DFT results

VRuPtAu [Pmmm], +3% biaxial strain in the (100) plane by GGA-PBEsol → lowest zone-centre optic mode frequency (negative when imaginary) -69.28 cm-1
Li4AgBr5 [R3m] by GGA-PBEsol → lowest zone-centre optic mode frequency (negative when imaginary) 17.02 cm-1, one-third of the trace of the high-frequency dielectric tensor 3.150, long-wavelength index of refraction (isotropic average) 1.775, signed birefringence (nε − nω) -0.015
AgCl4Cu3 [I-42m], +1.6% isotropic strain within the (001) plane by HSEsol → lowest zone-centre optic mode frequency (negative when imaginary) 33.99 cm-1
SnTi2 [Cmmm] by SevenNet-0 (machine-learned potential) → lowest zone-centre optic mode frequency (negative when imaginary) 75.47 cm-1